HSE run on AuMoZr2 (P4/mmm) finished: density of states within about 0.2 eV of the Fermi level = 0.616 states/eV per atom, mean Fermi velocity = 4.662 10⁵ m/s
HSE run on ThSiSe (I4/mmm) finished: density of states within about 0.2 eV of the Fermi level = 0.075 states/eV per atom
OFR2 run on HfTiSe2Te2 (Pm), +0.5% biaxial strain in the (100) plane finished: density of states within about 0.2 eV of the Fermi level = 0.300 states/eV per atom
DFT-LDA run on HfNiPtPd (Pmmm) finished: density of states within about 0.2 eV of the Fermi level = 0.268 states/eV per atom, mean Fermi velocity = 2.625 10⁵ m/s
r²SCAN run on CuPdV2 (P4/mmm) finished: density of states within about 0.2 eV of the Fermi level = 1.009 states/eV per atom, mean Fermi velocity = 3.278 10⁵ m/s, Drude plasma energy (mean over directions) = 4.965 eV, Drude plasma energy (in the basal plane) = 5.367 eV, Drude plasma energy (along c) = 4.040 eV, resistivity times mean free path, ρλ (mean over directions) = 8.085 10⁻¹⁶ Ω m²
r2SCAN-L run on BaLa2O2 (I4/mmm) (remark: doubtful: the cell isn't fully relaxed) finished: density of states within about 0.2 eV of the Fermi level = 0.969 states/eV per atom
rSCAN run on tungsten(III) chloride (R-3c) (remark: doubtful: a missing or small moment may come from starting with too little spin, or none) finished: density of states within about 0.2 eV of the Fermi level = 0.861 states/eV per atom
WC run on ZnNiPtSc (I-4m2) finished: density of states within about 0.2 eV of the Fermi level = 0.402 states/eV per atom, mean Fermi velocity = 5.265 10⁵ m/s